Co9TiVW (space group R3m, rhombohedral) by DFT-PBEsol -> V/N 10.8 Å3/atom
V2CrC2 (space group Cmc21) by DFT-PBEsol -> V/N 9.3 Å3/atom
Ba2Bi4Mg2Sc (space group C2/m, monoclinic) by MACE-MPA-0 (machine-learned potential) -> V/N 33.5 Å3/atom
Li2CaBr4 (space group C2/m) by DFT-PBEsol -> V/N 27.8 Å3/atom